Simulation summary

Compound; Symmetry; System; Method; Remark; Result
Mg5Ag4Cu; P4/mmm; -; r²SCAN; -; near-Fermi-level density of states (DOS, window half-width ≈ 0.4 eV) 0.263 states/eV per atom
NaH3PNO3; P6_3; -; HISS; -; "calculated largest gap near E_F 8.100 eV; calculated E_gap (HOMO-LUMO) 8.100 eV"
SnSbO2Cl; Cmcm; -; PBEsol; -; "theoretical density 5.839 g/cm^3; avg. NN distance r_NN 2.384 Å; lattice constant a 5.469 Å; unit-cell parameter b 11.85 Å; cell parameter along the c axis 5.403 Å; average distance between Sn and its 4 nearest neighbours 2.384 Å"
clinopyroxene CoGeO3(001); -; 9.9 Å film; GAM; -; electron affinity 5.1 eV
CaPt2Ga2; -; (100) thin film, about 8 Å thick (on the ordered crystal's own axes), with Eu for the outermost Ca; PBEsol; -; magnetization M 0.7 Bohr magnetons per atom
ScTi3Co16Au4; P-43m; -; r²SCAN; doubtful; "near-Fermi-level density of states (DOS, window half-width ≈ 0.4 eV) 0.920 states/eV per atom; spin polarization near the Fermi level -53.70 %; largest local spin magnetic moment μ_spin 1.774 Bohr magnetons; enthalpy of mixing ΔH_mix from the F-43m end members TiCo4Au and ScCo4Au -2.341 meV/atom"
ordered Cd0.625Hg0.375Se0.5Te0.5; Pm; substitutional As impurity at the Te site (AsTe) (site 1 of 4), 1 in 8; r²SCAN; -; substitution energy 1.6 eV
Ga2BP3; Cm; -; PET-OMat-S (machine-learned potential); -; B_0 95 GPa
MgAl2Nb6C3; Cm; -; r²SCAN; -; average volume per atom 15 Å³/atom
Pt3S4Te2; C2/m; -; r2SCAN+D3(BJ); -; "lattice constant a 6.373 Å; unit-cell parameter b 11.08 Å; cell parameter along the c axis 5.594 Å"
InAl2NP2; I-4m2; (100) surface, 9.4 Å film; TASK; -; calculated E_gap 1.3 eV
PdSnSe3; P2_1/m; 2D sheet, 1 layer; HSE12s; doubtful: the k-mesh, or the interpolation on it, may be too coarse; near-Fermi-level density of states (DOS, window half-width ≈ 0.2 eV) 0.275 states/eV per atom
Ba2ScHfO6; Fm-3m; neutral Sc on the Ba site (ScBa), 30-atom cell, from the pure elements; PBEsol; -; E_form -1.7 eV
NaZnAsO4(100); I-4; 7.7 Å film; LDA; -; electron affinity 4.4 eV
Sb4Te3SeBr4; P3m1; -; SCAN+rVV10; -; enthalpy of mixing ΔH_mix from the P3m1 end members SbTeBr and SbSeBr 3.410 meV/atom
Fe2CoPdNi2; -; (100) thin film, about 11 Å thick (on the ordered crystal's own axes), with Au for the outermost Ni; HSE12s; -; work function Φ 4.1 eV
LaLuO2Te; I4mm; -; HSE06; -; average volume per atom 20 Å³/atom
TiMn2Sb; Fm-3m; -; PBEsol; -; B_0 208 GPa
Sc6Ru5Sn; Immm; (001) surface, 20.3 Å film; HSE06; -; work function Φ 3.9 eV
Hf2PtS3Se3; -; neutral S vacancy (VS) (site 2 of 3) in a sheet, 27-atom cell; HISS+SOC; doubtful; E_vac − E_VBM 6.3 eV
WTiSi3C5; P3m1; neutral Si vacancy (VSi) (site 3 of 3), 40-atom cell; r²SCAN; -; near-Fermi-level density of states (DOS, window half-width ≈ 0.4 eV) 0.268 states/eV per atom
FePt2Ni5; Cmmm; neutral O in an interstitial position (O_i), 32-atom cell; r²SCAN; -; "near-Fermi-level density of states (DOS, window half-width ≈ 0.4 eV) 0.846 states/eV per atom; spin polarization near the Fermi level -66.35 %; largest local spin magnetic moment μ_spin 3.286 Bohr magnetons"
Mg3MnO4; I4/mmm; (100) surface, 10.6 Å film; HSE12; not the ground state; largest local spin magnetic moment μ_spin 4.405 Bohr magnetons
ordered TaW0.8Mo0.2(110); P4/mmm; 9.1 Å film; BEEF-vdW; -; work function Φ 4.9 eV